Simulation summary

- MnKCl<sub>3</sub> (space group #62): r2SCAN+rVV10 ρ<sub>calc</sub> 2.81 g/cm^3, ΔE vs. competing phases -22 meV per atom, cohesion energy 3.61 eV per atom; vs measured: MnKCl3 (tetragonal perovskite): density = 2.67 g/cm³ (flotation in toluene)
- Al<sub>3</sub>Ca<sub>2</sub> (space group #166): r²SCAN ρ<sub>calc</sub> 2.27 g/cm^3, ΔE vs. competing phases 1 meV per atom, cohesion energy 3.33 eV per atom, N(E<sub>F</sub>) 0.44 per eV per atom
- CoMgF<sub>6</sub> (space group #148): r²SCAN ρ<sub>calc</sub> 3.36 g/cm^3, ΔE vs. competing phases 2 meV per atom, cohesion energy 4.03 eV per atom
- V<sub>3</sub>ZrO<sub>9</sub> (space group #15): r²SCAN ρ<sub>calc</sub> 2.92 g/cm^3, ΔE vs. competing phases 45 meV per atom, cohesion energy 6.27 eV per atom